Relaxed structures from a DFT study of these cases:
- HfCl4 adsorbed on a full inhibitor layer of (3-aminopropyl)triethoxysilane (bound by APTES → SiC7H18NO2* + C2H5O*; 1.3 per nm²) on bare W(110)
- the reaction HfCl4 → HfCl3* + Cl* at a full inhibitor layer of (3-aminopropyl)triethoxysilane (bound by APTES → SiC7H18NO2* + C2H5O*; 1.3 per nm²) on bare W(110)
- the reaction [C2H5O]* + HfCl4 → Cl* + [C2H5O]HfCl3 at a full inhibitor layer of (3-aminopropyl)triethoxysilane (bound by APTES → SiC7H18NO2* + C2H5O*; 1.3 per nm²) on bare W(110)
- HfCl4 adsorbed on a full inhibitor layer of (3-aminopropyl)triethoxysilane (bound by APTES → SiC7H18NO2* + C2H5O*; 1.3 per nm²), less one molecule per cell, on bare W(110)
- the reaction HfCl4 → HfCl3* + Cl* at a full inhibitor layer of (3-aminopropyl)triethoxysilane (bound by APTES → SiC7H18NO2* + C2H5O*; 1.3 per nm²), less one molecule per cell, on bare W(110)

They can include metastable forms and reference structures, such as a clean host or a free molecule. Learned potentials proposed many of the starting structures, and made any amorphous part.

A slab (C18Cl4H46HfN2O6Si2W84), relaxed in r2SCAN+rVV10 with the first 42 atoms held:
163
Lattice="12.9382 0 0 -5.9863 11.47 0 0 0 30" pbc="T T F"
W 3.862 0.273 6
W 11.586 0.819 6
W 6.373 1.365 6
W 1.159 1.912 6
W 8.883 2.458 6
W 3.669 3.004 6
W -1.545 3.55 6
W 6.179 4.096 6
W 0.965 4.643 6
W 8.69 5.189 6
W 3.476 5.735 6
W -1.738 6.281 6
W 5.986 6.827 6
W 0.772 7.374 6
W 8.497 7.92 6
W 3.283 8.466 6
W -1.931 9.012 6
W 5.793 9.558 6
W 0.579 10.104 6
W -4.635 10.651 6
W 3.09 11.197 6
W 0 0 8.235
W 7.724 0.546 8.235
W 2.51 1.092 8.235
W 10.235 1.639 8.235
W 5.021 2.185 8.235
W -0.193 2.731 8.235
W 7.531 3.277 8.235
W 2.317 3.823 8.235
W 10.042 4.37 8.235
W 4.828 4.916 8.235
W -0.386 5.462 8.235
W 7.338 6.008 8.235
W 2.124 6.554 8.235
W -3.09 7.101 8.235
W 4.635 7.647 8.235
W -0.579 8.193 8.235
W 7.145 8.739 8.235
W 1.931 9.285 8.235
W -3.283 9.832 8.235
W 4.441 10.378 8.235
W -0.772 10.924 8.235
W -1.551 3.558 10.447
W 3.846 0.273 10.455
W 11.575 0.835 10.464
W 6.367 1.369 10.453
W 1.156 1.912 10.469
W 8.868 2.461 10.472
W 3.672 3.008 10.478
W 6.188 4.089 10.478
W 0.956 4.619 10.465
W 8.703 5.221 10.491
W 3.473 5.727 10.46
W -1.738 6.302 10.49
W 6.005 6.842 10.458
W 0.784 7.38 10.457
W 8.504 7.939 10.506
W 3.31 8.467 10.456
W -1.937 8.993 10.498
W 5.8 9.568 10.499
W 0.58 10.109 10.455
W -4.629 10.632 10.464
W 3.093 11.185 10.467
W 12.907 0.036 12.64
W 2.497 1.086 12.569
W 10.232 1.663 12.568
W 7.5 3.254 12.62
W 10.048 4.39 12.626
W -0.41 5.468 12.57
W 7.34 6.039 12.636
W 2.089 6.482 12.57
W 4.669 7.639 12.602
W 2.013 9.283 12.62
W -0.744 10.929 12.588
W 7.742 0.542 12.713
W 5.035 2.2 12.711
W -0.219 2.735 12.722
W 2.29 3.826 12.717
W 4.832 4.886 12.663
W -0.52 8.196 12.746
W -3.26 9.854 12.738
W 4.468 10.434 12.731
W 7.123 8.726 12.751
W -3.018 7.123 12.894
O 8.191 4.609 14.09
H 5.015 1.164 14.523
Cl 2.966 7.722 14.454
H 2.414 1.049 14.771
Si 4.136 3.665 14.831
O -3.012 6.899 14.84
Hf 0.678 10.243 14.892
Si 6.294 10.69 14.919
N -0.208 2.795 14.959
O 7.01 9.121 15.025
N -3.183 9.953 15.02
H -0.127 3.795 15.113
O 2.399 3.799 15.093
Cl 8.039 0.815 15.176
H 10.938 1.7 15.227
H 0.693 2.416 15.239
H 1.168 5.448 15.211
O 4.637 10.451 15.168
C 4.42 1.806 15.259
Cl -0.298 8.051 15.291
H -2.752 9.053 15.25
H -4.166 9.829 15.264
H 6.68 5.094 15.397
H -1.302 5.875 15.374
C 7.741 4.85 15.456
H 10.152 4.963 15.485
C 3.175 0.982 15.585
H 7.753 7.36 15.578
C -2.358 5.956 15.668
H 5.999 7.463 15.74
C 11.653 2.269 15.833
C 1.908 4.944 15.845
H 8.288 5.724 15.783
C 6.941 7.992 15.921
H -1.493 10.781 15.911
C -2.567 10.969 15.912
H 2.731 5.644 15.981
H 2.953 9.671 15.993
H 5.12 1.783 16.105
H 11.111 3.121 16.248
O 4.744 4.47 16.167
H 1.012 0.347 16.259
H 7.247 2.908 16.257
H 8.966 3.286 16.309
C 3.996 9.806 16.285
H 2.664 1.46 16.428
C 7.965 3.709 16.406
H 4.421 8.807 16.411
C -0.029 0.116 16.482
C 12.199 1.398 16.946
H -2.874 10.759 16.943
H 0.375 4.044 17.119
C -2.474 6.325 17.133
C 1.313 4.593 17.193
H -2.018 7.297 17.325
H 6.969 10.89 17.323
H 7.855 4.091 17.426
C 7.137 8.326 17.38
Cl 0.537 10.442 17.408
H 9.537 0.077 17.471
C 4.705 3.981 17.503
H 9.42 6.36 17.452
H 8.066 8.877 17.545
H 11.358 1.145 17.588
H -0.056 1.989 17.567
C 3.995 10.559 17.591
H 3.845 3.316 17.651
H 5.599 3.379 17.698
H 1.1 5.53 17.716
H -1.96 5.58 17.747
H 1.996 4.012 17.812
H 6.307 8.886 17.809
H 7.215 7.385 17.931
H 4.982 10.644 18.042
H 3.754 5.751 18.296
H 5.519 5.793 18.312
H 3.35 10.005 18.276
C 4.65 5.15 18.461
H 4.651 4.802 19.496

A slab (C18H46N2O6Si2W84), relaxed in r2SCAN+rVV10 with the first 42 atoms held:
158
Lattice="12.9382 0 0 -5.9863 11.47 0 0 0 27.5" pbc="T T F"
W 3.862 0.273 6
W 11.586 0.819 6
W 6.373 1.365 6
W 1.159 1.912 6
W 8.883 2.458 6
W 3.669 3.004 6
W -1.545 3.55 6
W 6.179 4.096 6
W 0.965 4.643 6
W 8.69 5.189 6
W 3.476 5.735 6
W -1.738 6.281 6
W 5.986 6.827 6
W 0.772 7.374 6
W 8.497 7.92 6
W 3.283 8.466 6
W -1.931 9.012 6
W 5.793 9.558 6
W 0.579 10.104 6
W -4.635 10.651 6
W 3.09 11.197 6
W 0 0 8.235
W 7.724 0.546 8.235
W 2.51 1.092 8.235
W 10.235 1.639 8.235
W 5.021 2.185 8.235
W -0.193 2.731 8.235
W 7.531 3.277 8.235
W 2.317 3.823 8.235
W 10.042 4.37 8.235
W 4.828 4.916 8.235
W -0.386 5.462 8.235
W 7.338 6.008 8.235
W 2.124 6.554 8.235
W -3.09 7.101 8.235
W 4.635 7.647 8.235
W -0.579 8.193 8.235
W 7.145 8.739 8.235
W 1.931 9.285 8.235
W -3.283 9.832 8.235
W 4.441 10.378 8.235
W -0.772 10.924 8.235
W -1.535 3.552 10.448
W 3.858 0.271 10.466
W 11.574 0.826 10.469
W 6.372 1.369 10.462
W 1.163 1.908 10.477
W 8.881 2.469 10.467
W 3.678 3.012 10.487
W 6.192 4.092 10.476
W 0.965 4.622 10.483
W 8.704 5.219 10.495
W 3.468 5.729 10.462
W -1.74 6.275 10.477
W 5.99 6.843 10.469
W 0.776 7.368 10.456
W 8.498 7.93 10.501
W 3.291 8.481 10.467
W -1.944 8.984 10.482
W 5.798 9.568 10.489
W 0.577 10.105 10.459
W -4.634 10.634 10.463
W 3.084 11.2 10.463
W 12.904 0.001 12.646
W 7.736 0.554 12.622
W 2.498 1.094 12.58
W 10.211 1.636 12.581
W 7.521 3.237 12.626
W 10.061 4.396 12.632
W -0.402 5.464 12.6
W 2.129 6.572 12.606
W 4.634 7.614 12.586
W -0.534 8.166 12.602
W 1.929 9.285 12.609
W -0.72 10.907 12.578
W 5.052 2.195 12.713
W -0.21 2.728 12.714
W 2.3 3.833 12.728
W 4.836 4.911 12.681
W 7.352 6.032 12.654
W 7.141 8.711 12.737
W -3.268 9.857 12.704
W 4.409 10.369 12.747
W -3.001 7.139 12.89
O 8.318 4.587 14.071
H 5.213 1.335 14.618
H 2.577 1.05 14.826
Si 4.184 3.733 14.844
O -2.911 7.156 14.864
Si 6.257 10.552 14.878
H 10.874 1.639 15.029
N -0.208 2.618 14.974
O 7.009 9.01 15.028
N -3.137 10.018 14.98
O 4.565 10.262 14.995
O 2.444 3.833 15.087
H 0.592 2.025 15.174
H 1.047 5.329 15.231
H -2.927 9.039 15.205
H -1.22 10.797 15.183
C 4.526 1.891 15.333
H 0.052 3.552 15.265
H 2.9 9.138 15.308
H -4.086 10.166 15.31
C 8.171 4.532 15.511
H -1.57 5.754 15.549
H -0.949 7.399 15.458
C 3.366 0.938 15.605
H 8.946 2.519 15.624
H 7.909 7.299 15.596
C 11.539 2.172 15.724
H 7.197 2.622 15.702
C -1.845 6.81 15.721
H 6.146 7.263 15.734
C -2.199 10.932 15.667
C 1.904 4.96 15.811
H 7.24 5.053 15.753
H 2.64 5.773 15.816
H 9.017 5.085 15.924
C 7.038 7.872 15.918
C 3.818 9.382 15.853
C 8.121 3.11 16.018
H 4.371 8.444 15.981
H 11.002 3.062 16.056
O 4.802 4.612 16.135
H 5.196 1.925 16.203
H 0.792 0.255 16.442
H 2.851 1.229 16.529
C 6.681 11.462 16.518
H -2.072 10.625 16.714
C 11.858 1.248 16.887
H 2.938 10.966 17.005
H 8.17 3.109 17.111
H 0.697 3.832 17.224
C 1.489 4.583 17.218
C -2.222 7.045 17.173
C 3.488 10.037 17.173
H 10.898 0.947 17.316
H -2.457 8.097 17.352
C 7.178 8.247 17.376
H 6.626 10.765 17.358
C 4.938 4.199 17.482
H -3.096 6.455 17.456
H 8.014 8.933 17.53
H 5.931 3.754 17.629
H -0.555 1.806 17.673
H 4.206 3.42 17.736
H 1.11 5.472 17.729
H 2.323 4.19 17.798
H -1.392 6.768 17.828
H 6.271 8.693 17.787
H 2.852 9.364 17.756
H 4.378 10.256 17.764
H 7.391 7.34 17.947
H 5.522 6.155 18.142
H 3.791 5.851 18.269
C 4.777 5.399 18.392
H 4.905 5.117 19.439

A slab (C18Cl4H46HfN2O6Si2W84), relaxed in r2SCAN+rVV10 with the first 42 atoms held:
163
Lattice="12.9382 0 0 -5.9863 11.47 0 0 0 30" pbc="T T F"
W 3.862 0.273 6
W 11.586 0.819 6
W 6.373 1.365 6
W 1.159 1.912 6
W 8.883 2.458 6
W 3.669 3.004 6
W -1.545 3.55 6
W 6.179 4.096 6
W 0.965 4.643 6
W 8.69 5.189 6
W 3.476 5.735 6
W -1.738 6.281 6
W 5.986 6.827 6
W 0.772 7.374 6
W 8.497 7.92 6
W 3.283 8.466 6
W -1.931 9.012 6
W 5.793 9.558 6
W 0.579 10.104 6
W -4.635 10.651 6
W 3.09 11.197 6
W 0 0 8.235
W 7.724 0.546 8.235
W 2.51 1.092 8.235
W 10.235 1.639 8.235
W 5.021 2.185 8.235
W -0.193 2.731 8.235
W 7.531 3.277 8.235
W 2.317 3.823 8.235
W 10.042 4.37 8.235
W 4.828 4.916 8.235
W -0.386 5.462 8.235
W 7.338 6.008 8.235
W 2.124 6.554 8.235
W -3.09 7.101 8.235
W 4.635 7.647 8.235
W -0.579 8.193 8.235
W 7.145 8.739 8.235
W 1.931 9.285 8.235
W -3.283 9.832 8.235
W 4.441 10.378 8.235
W -0.772 10.924 8.235
W 3.859 0.273 10.464
W 11.576 0.827 10.465
W 6.38 1.365 10.45
W 1.163 1.916 10.48
W 8.895 2.479 10.48
W 3.675 3.013 10.485
W -1.538 3.561 10.472
W 6.187 4.09 10.475
W 0.961 4.624 10.497
W 8.688 5.194 10.485
W 3.46 5.726 10.468
W -1.74 6.273 10.481
W 5.987 6.84 10.472
W 0.773 7.36 10.463
W 8.502 7.933 10.494
W 3.293 8.476 10.472
W -1.927 9.007 10.45
W 5.802 9.564 10.488
W 0.583 10.1 10.457
W -4.631 10.636 10.463
W 3.089 11.195 10.46
W 7.744 0.55 12.612
W 2.511 1.084 12.577
W 10.23 1.646 12.584
W 7.514 3.218 12.616
W -0.418 5.506 12.648
W 2.121 6.575 12.624
W -3.055 7.175 12.6
W 4.616 7.61 12.594
W -0.564 8.197 12.614
W 1.921 9.275 12.608
W -0.718 10.899 12.568
W 6.955 11.456 12.635
W 5.06 2.19 12.707
W -0.201 2.697 12.72
W 2.3 3.829 12.742
W 10.041 4.386 12.742
W 4.826 4.906 12.683
W 7.357 6.029 12.654
W -3.246 9.857 12.731
W 4.4 10.382 12.727
W 7.133 8.708 12.752
O 8.198 4.574 14.068
H 5.212 1.228 14.467
H 2.618 1.026 14.829
Si 6.329 10.504 14.845
Si 4.258 3.711 14.858
O 4.619 10.407 14.942
N -0.177 2.575 14.99
O 2.511 3.761 15.033
Cl -1.755 5.304 15.044
O 6.851 8.867 15.045
N -3.069 10.003 14.996
H 10.997 1.438 15.066
C 4.602 1.841 15.222
H 0.689 2.079 15.177
H -2.743 9.055 15.177
H -1.165 10.773 15.244
H -0.034 3.526 15.315
H 5.06 7.846 15.261
H 2.015 11.307 15.251
H 1.028 5.126 15.425
H -3.993 10.03 15.42
C 7.966 4.548 15.502
H 6.523 6.9 15.452
C 3.432 0.936 15.585
H 7.512 2.457 15.72
H 9.223 2.842 15.679
H 6.922 4.829 15.655
C 6.066 7.854 15.715
H 3.202 9.185 15.747
C -2.155 10.93 15.698
C 11.636 1.997 15.763
C 1.953 4.782 15.896
H 8.612 5.312 15.931
H 2.631 5.643 15.907
H 1.583 7.866 15.891
H 5.348 1.824 16.025
C 3.674 10.141 15.99
C 8.26 3.182 16.052
C 2.651 11.238 16.141
H 11.059 2.829 16.152
H 0.976 0.201 16.273
H 9.115 0.73 16.312
O 4.796 4.442 16.28
H 2.958 1.283 16.512
C 6.899 11.345 16.461
C 1.071 8.036 16.846
H 0.654 9.049 16.811
H -2.073 10.636 16.753
C 12.056 1.086 16.904
O -0.002 7.12 16.917
Cl -3.583 7.589 16.929
H 4.233 10.032 16.92
H 2.011 11.015 16.999
H 8.296 3.209 17.144
C 5.978 8.011 17.216
H 1.068 3.367 17.275
C 1.723 4.24 17.287
H 6.979 10.623 17.279
H 11.137 0.749 17.393
H 6.061 3.216 17.367
C 5.122 3.763 17.491
Hf -1.625 6.421 17.54
H 5.655 9.002 17.523
H 5.237 7.298 17.577
H -0.345 1.667 17.662
H 4.355 3.015 17.733
H 6.929 7.802 17.704
H 2.658 3.959 17.765
H 1.247 4.998 17.91
H 2.523 6.917 17.992
C 1.996 7.871 18.034
H 2.743 8.666 18.049
Cl -1.787 4.206 18.372
H 6.101 5.426 18.441
C 5.269 4.746 18.627
H 4.361 5.338 18.759
H 1.429 7.918 18.965
H 5.469 4.211 19.558
Cl -1.508 7.44 19.66

A slab (C16ClH41N2O5Si2W84), relaxed in r2SCAN+rVV10 with the first 42 atoms held:
151
Lattice="12.9382 0 0 -5.9863 11.47 0 0 0 30" pbc="T T F"
W 3.862 0.273 6
W 11.586 0.819 6
W 6.373 1.365 6
W 1.159 1.912 6
W 8.883 2.458 6
W 3.669 3.004 6
W -1.545 3.55 6
W 6.179 4.096 6
W 0.965 4.643 6
W 8.69 5.189 6
W 3.476 5.735 6
W -1.738 6.281 6
W 5.986 6.827 6
W 0.772 7.374 6
W 8.497 7.92 6
W 3.283 8.466 6
W -1.931 9.012 6
W 5.793 9.558 6
W 0.579 10.104 6
W -4.635 10.651 6
W 3.09 11.197 6
W 0 0 8.235
W 7.724 0.546 8.235
W 2.51 1.092 8.235
W 10.235 1.639 8.235
W 5.021 2.185 8.235
W -0.193 2.731 8.235
W 7.531 3.277 8.235
W 2.317 3.823 8.235
W 10.042 4.37 8.235
W 4.828 4.916 8.235
W -0.386 5.462 8.235
W 7.338 6.008 8.235
W 2.124 6.554 8.235
W -3.09 7.101 8.235
W 4.635 7.647 8.235
W -0.579 8.193 8.235
W 7.145 8.739 8.235
W 1.931 9.285 8.235
W -3.283 9.832 8.235
W 4.441 10.378 8.235
W -0.772 10.924 8.235
W 3.856 0.274 10.467
W 11.573 0.826 10.466
W 6.372 1.366 10.454
W 1.161 1.911 10.477
W 8.889 2.475 10.475
W 3.675 3.011 10.485
W -1.539 3.558 10.464
W 6.187 4.092 10.474
W 0.969 4.622 10.481
W 8.692 5.197 10.494
W 3.464 5.73 10.464
W -1.74 6.274 10.483
W 5.989 6.84 10.474
W 0.777 7.366 10.458
W 8.501 7.933 10.5
W 3.296 8.48 10.471
W -1.927 9.008 10.458
W 5.8 9.566 10.49
W 0.581 10.103 10.459
W -4.629 10.635 10.464
W 3.088 11.195 10.462
W 12.924 0 12.64
W 7.738 0.555 12.616
W 2.501 1.09 12.585
W 10.222 1.645 12.586
W 7.503 3.223 12.613
W -0.402 5.51 12.616
W 2.121 6.584 12.615
W -3.024 7.168 12.634
W 4.627 7.616 12.595
W -0.539 8.222 12.615
W 1.926 9.285 12.613
W -0.722 10.915 12.578
W 5.04 2.196 12.709
W -0.217 2.708 12.713
W 2.28 3.83 12.721
W 10.024 4.353 12.736
W 4.814 4.911 12.678
W 7.35 6.023 12.664
W 7.143 8.702 12.733
W -3.234 9.849 12.731
W 4.409 10.37 12.75
O 8.194 4.547 14.094
H 5.2 1.349 14.609
Cl -1.948 5.617 14.7
H 2.574 1.03 14.834
Si 4.163 3.751 14.844
Si 6.335 10.551 14.86
N -0.239 2.657 14.991
O 7.067 8.99 15.027
N -3.051 9.987 15.03
O 4.652 10.27 14.987
H 10.905 1.565 15.078
O 2.423 3.831 15.076
H 0.627 2.178 15.217
H -0.099 3.628 15.249
H 1.017 5.318 15.246
H -2.677 9.051 15.181
H -1.181 10.842 15.25
C 4.517 1.91 15.324
H 7.179 7.003 15.343
H -3.99 9.979 15.423
H 2.022 10.697 15.447
C 7.992 4.48 15.528
C 3.364 0.953 15.615
H 7.277 2.453 15.686
H 9.023 2.598 15.664
H 6.992 4.877 15.719
H 3.518 8.742 15.749
C -2.169 10.959 15.718
C 11.562 2.113 15.769
C 1.876 4.946 15.817
H 2.609 5.759 15.834
C 6.789 7.867 15.886
C 8.112 3.064 16.035
H 8.742 5.136 15.98
H 5.707 7.721 15.97
H 10.991 2.962 16.148
C 3.849 9.742 16.055
H 5.194 1.951 16.188
O 4.754 4.62 16.158
C 2.664 10.636 16.332
H 0.884 0.212 16.418
H 2.845 1.262 16.531
C 6.777 11.414 16.51
H 8.968 0.176 16.597
H -2.053 10.677 16.773
C 11.95 1.186 16.911
H 4.49 9.649 16.94
H 8.13 3.061 17.129
H 8.524 8.266 17.098
H 0.689 3.779 17.21
C 1.467 4.543 17.218
C 7.476 7.987 17.229
H 2.077 10.222 17.156
H 6.74 10.696 17.336
H 11.011 0.861 17.372
C 4.918 4.179 17.493
H 5.921 3.749 17.616
H -0.453 1.75 17.684
H 4.203 3.38 17.739
H 1.069 5.418 17.739
H 7.456 7.017 17.73
H 2.306 4.157 17.795
H 7.002 8.714 17.889
H 5.472 6.13 18.201
H 3.75 5.785 18.34
C 4.746 5.351 18.436
H 4.894 5.039 19.473

A molecule (C2Cl3H5HfO), relaxed in r2SCAN+rVV10:
12
C2Cl3H5HfO
O -0.47 -0.121 -0.396
C 0.562 0.742 -0.832
C 1.614 0.9 0.242
H 0.108 1.704 -1.086
H 0.989 0.317 -1.745
H 2.06 -0.064 0.489
H 1.179 1.324 1.147
H 2.404 1.566 -0.107
Hf -1.741 -1.257 0.349
Cl -3.781 -0.144 0.392
Cl -1.872 -3.176 -0.957
Cl -1.052 -1.792 2.503

A slab (C9Cl4H23HfNO3SiW84), relaxed in r2SCAN+rVV10 with the first 42 atoms held:
126
Lattice="12.9382 0 0 -5.9863 11.47 0 0 0 25" pbc="T T F"
W 3.862 0.273 6
W 11.586 0.819 6
W 6.373 1.365 6
W 1.159 1.912 6
W 8.883 2.458 6
W 3.669 3.004 6
W -1.545 3.55 6
W 6.179 4.096 6
W 0.965 4.643 6
W 8.69 5.189 6
W 3.476 5.735 6
W -1.738 6.281 6
W 5.986 6.827 6
W 0.772 7.374 6
W 8.497 7.92 6
W 3.283 8.466 6
W -1.931 9.012 6
W 5.793 9.558 6
W 0.579 10.104 6
W -4.635 10.651 6
W 3.09 11.197 6
W 0 0 8.235
W 7.724 0.546 8.235
W 2.51 1.092 8.235
W 10.235 1.639 8.235
W 5.021 2.185 8.235
W -0.193 2.731 8.235
W 7.531 3.277 8.235
W 2.317 3.823 8.235
W 10.042 4.37 8.235
W 4.828 4.916 8.235
W -0.386 5.462 8.235
W 7.338 6.008 8.235
W 2.124 6.554 8.235
W -3.09 7.101 8.235
W 4.635 7.647 8.235
W -0.579 8.193 8.235
W 7.145 8.739 8.235
W 1.931 9.285 8.235
W -3.283 9.832 8.235
W 4.441 10.378 8.235
W -0.772 10.924 8.235
W 3.857 0.273 10.463
W 11.577 0.831 10.484
W 6.365 1.353 10.464
W 1.156 1.9 10.476
W 8.882 2.469 10.47
W 3.671 3.003 10.471
W -1.54 3.553 10.462
W 6.18 4.101 10.473
W 0.958 4.622 10.469
W 8.698 5.206 10.504
W 3.474 5.733 10.467
W -1.736 6.292 10.481
W 5.996 6.846 10.478
W 0.78 7.366 10.451
W 8.499 7.918 10.486
W 3.296 8.481 10.472
W -1.924 9.012 10.479
W 5.8 9.571 10.486
W 0.572 10.091 10.468
W -4.647 10.642 10.45
W 3.085 11.202 10.46
W 7.739 0.561 12.604
W 2.496 1.102 12.633
W 10.237 1.65 12.596
W 5.019 2.228 12.618
W 7.489 3.225 12.627
W 2.326 3.818 12.615
W 4.82 4.907 12.639
W -0.403 5.447 12.575
W 2.144 6.533 12.598
W 4.636 7.604 12.589
W 1.963 9.29 12.583
W -3.295 9.874 12.615
W 0.014 0.001 12.673
W 10.035 4.406 12.656
W 7.338 6.01 12.672
W -0.511 8.175 12.698
W 7.147 8.696 12.744
W 4.418 10.382 12.744
W -0.779 10.94 12.731
W -0.214 2.725 12.775
W -3.037 7.196 12.782
O 8.32 4.463 14.105
O 4.614 10.169 14.896
Si 6.323 10.43 14.888
N -0.206 3.177 15.04
O 6.918 8.814 14.97
Hf -2.054 9.278 15.048
H -0.766 4.027 15.088
Cl 0.044 7.992 15.198
Cl -0.539 11.31 15.216
H 0.736 3.442 15.322
Cl -3.149 7.036 15.316
H 6.912 6.836 15.408
H 8.578 0.349 15.452
H 11.368 1.669 15.473
C 8.312 4.083 15.516
H 2.882 9.308 15.535
H 1.107 1.157 15.627
H 6.5 2.902 15.551
H 8.954 3.199 15.587
H 5.334 7.606 15.552
H 6.245 4.625 15.847
C 6.404 7.733 15.774
C 3.627 10.002 15.938
C -0.746 2.171 15.988
C 6.925 3.789 16.029
H 8.772 4.906 16.061
C 2.993 11.312 16.335
C 0.329 1.172 16.399
C 6.717 11.232 16.554
H 9.695 0.507 16.822
H 4.119 9.519 16.787
H -1.161 2.676 16.868
H -5.481 10.598 17.04
H 2.164 11.124 17.02
H 6.978 3.612 17.106
Cl -3.065 10.037 17.089
C 6.669 7.927 17.247
H 5.827 11.242 17.194
H 0.812 1.501 17.324
H 7.731 8.096 17.425
H 6.109 8.764 17.666
H 6.361 7.022 17.776

A slab (C9Cl4H23HfNO3SiW84), relaxed in r2SCAN+rVV10 with the first 42 atoms held:
126
Lattice="12.9382 0 0 -5.9863 11.47 0 0 0 25" pbc="T T F"
W 3.862 0.273 6
W 11.586 0.819 6
W 6.373 1.365 6
W 1.159 1.912 6
W 8.883 2.458 6
W 3.669 3.004 6
W -1.545 3.55 6
W 6.179 4.096 6
W 0.965 4.643 6
W 8.69 5.189 6
W 3.476 5.735 6
W -1.738 6.281 6
W 5.986 6.827 6
W 0.772 7.374 6
W 8.497 7.92 6
W 3.283 8.466 6
W -1.931 9.012 6
W 5.793 9.558 6
W 0.579 10.104 6
W -4.635 10.651 6
W 3.09 11.197 6
W 0 0 8.235
W 7.724 0.546 8.235
W 2.51 1.092 8.235
W 10.235 1.639 8.235
W 5.021 2.185 8.235
W -0.193 2.731 8.235
W 7.531 3.277 8.235
W 2.317 3.823 8.235
W 10.042 4.37 8.235
W 4.828 4.916 8.235
W -0.386 5.462 8.235
W 7.338 6.008 8.235
W 2.124 6.554 8.235
W -3.09 7.101 8.235
W 4.635 7.647 8.235
W -0.579 8.193 8.235
W 7.145 8.739 8.235
W 1.931 9.285 8.235
W -3.283 9.832 8.235
W 4.441 10.378 8.235
W -0.772 10.924 8.235
W -4.645 10.639 10.45
W 3.861 0.271 10.473
W 11.576 0.832 10.481
W 6.371 1.359 10.463
W 1.155 1.907 10.471
W 8.882 2.463 10.481
W 3.669 3.002 10.46
W -1.535 3.553 10.463
W 6.179 4.1 10.482
W 0.962 4.641 10.482
W 8.688 5.188 10.484
W 3.475 5.738 10.466
W -1.739 6.283 10.465
W 5.99 6.849 10.461
W 0.784 7.368 10.467
W 8.494 7.92 10.46
W 3.28 8.474 10.498
W -1.934 9.021 10.46
W 5.793 9.571 10.488
W 0.576 10.098 10.488
W 3.089 11.188 10.47
W 0.03 0.019 12.639
W 7.726 0.541 12.633
W 2.504 1.106 12.619
W 10.243 1.645 12.593
W 5.029 2.194 12.636
W 2.328 3.801 12.584
W 4.833 4.904 12.605
W -0.442 5.519 12.624
W -3.069 7.094 12.599
W 4.657 7.619 12.578
W -3.282 9.814 12.606
W 7.486 3.203 12.658
W 10.042 4.401 12.659
W 7.354 6.006 12.655
W 2.145 6.539 12.749
W -0.591 8.203 12.694
W 7.179 8.691 12.734
W 1.926 9.269 12.662
W -0.731 11.004 12.672
W -0.203 2.733 12.784
W 4.429 10.363 12.775
O 8.291 4.556 14.063
Cl -1.705 9.725 14.575
O 7.031 8.812 14.941
Si 6.523 10.465 14.865
N -0.086 3.138 15.034
O 4.819 10.307 14.969
H -0.68 3.955 15.17
Hf 0.395 7.293 15.153
H 0.852 3.462 15.265
Cl 2.487 6.102 15.349
H 6.771 6.835 15.3
H 1.391 1.203 15.479
C 8.225 4.615 15.512
H 11.63 1.542 15.561
H 8.66 0.265 15.685
H 5.368 7.815 15.683
H 9.889 3.292 15.8
H 7.163 4.688 15.768
H 8.743 5.534 15.803
C 6.463 7.775 15.762
H 3.25 9.32 15.828
H 8.306 2.499 15.858
C -0.477 2.093 16.01
C 8.854 3.4 16.134
C 3.966 10.089 16.116
C 0.688 1.163 16.32
Cl -1.22 5.984 16.351
C -5.761 11.189 16.495
C 3.276 11.364 16.519
Cl 0.776 9.091 16.648
H 9.984 0.662 16.803
H -4.919 10.56 16.799
H -0.847 2.571 16.925
H 4.588 9.698 16.927
H 1.226 1.519 17.204
H 8.849 3.503 17.221
H 8.035 7.832 17.227
C 6.944 7.855 17.19
H 6.426 11.122 17.292
H 2.611 11.177 17.362
H 6.56 6.994 17.742
H 6.601 8.757 17.697
